Simulation summary

Crystal & System & Functional & Remark & Ferroelectric modulation of the two-interface mean electron barrier (P↑ minus P↓) [eV] & ΔE (P_up state minus P_down state) [J/m^2] & top-electrode voltage at which both polarization states are equally stable (to first order) [V] \\
\hline
polar Pca2_1 Hf0.5Zr0.5O2(001) slab between the (110) faces of two molybdenum electrodes shorted together & 8 cation planes thick, ordered alloy, bcc Mo strained to fit the film, abrupt single-domain model, polarization counted from cubic fluorite, with Zn in place of all the outermost cations and 1 O removed for each outermost cation at its top interface & r²SCAN+rVV10 & not checked against measurements & -0.23 & -0.82 & 0.82 \\